## In2Se2S (No. 169)
r²SCAN+rVV10 results
pressure coefficient of the mean refractive index: 43.47 10⁻³ per GPa
maximum stress-optic coefficient: 21.26 per TPa
maximum acousto-optic figure of merit M_2 for longitudinal waves: 79.70 10⁻¹⁵ s³/kg
Brillouin figure (n⁷p²/ρv)_max: 1729.8 10⁻⁹ m² s/kg

## Tl4PbBi3 (No. 139)
r²SCAN results
E_form: 0.01 eV/atom

## BiScAlTe3 (No. 164)
HSE06 with spin-orbit coupling results
E_g (HSE06+SOC): 0.22 eV
HSE06 topologically non-trivial gap: 0.22 eV

## Se2S (No. 12)
r²SCAN+rVV10 results
theoretical VBM–CBM gap: 0.31 eV

## Li3In2AlTe6 (No. 122)
r²SCAN results
density ρ: 4.47 g/cm^3
formation energy ΔE_cp relative to the most competing phases: 0 meV atom⁻¹
cohesive energy (E_coh): 3.04 eV/atom

## LuTaB4 (P6/mmm), (10-12) surface
r²SCAN results
WF: 3.96 eV

## RuOsSi4 (No. 64), carriers: holes
a thermal average over PBEsol's bands (fitted to HSE06's) results
m*_h,cond (HSE06 bands): 0.211 m_e

## PdAuAl2 (No. 225)
r²SCAN results
E_form: -0.59 eV/atom